{"formula": "LaPt2B2C", "sg": "#139", "xc": "GGA-PBEsol", "D(E) averaged from about 0.2 eV below to about 0.2 eV above EF [states/eV per atom]": 0.377}
{"formula": "Nb2CN", "sg": "#156", "case": "uniaxial [1-100] strain of +3.6%", "xc": "optB88-vdW", "D(E) averaged from about 0.2 eV below to about 0.2 eV above EF [states/eV per atom]": 0.644, "Fermi velocity averaged over the Fermi surface [10⁵ m/s]": 3.920}
{"formula": "PdNi3Ge4", "sg": "Pm", "case": "-2.25% uniaxial strain along [001]", "xc": "LDA", "D(E) averaged from about 0.2 eV below to about 0.2 eV above EF [states/eV per atom]": 0.281}
{"formula": "InAlSb2", "sg": "#8", "case": "+0.5% (100) biaxial strain", "xc": "PBEsol+SOC", "D(E) averaged from about 0.2 eV below to about 0.2 eV above EF [states/eV per atom]": 0.444}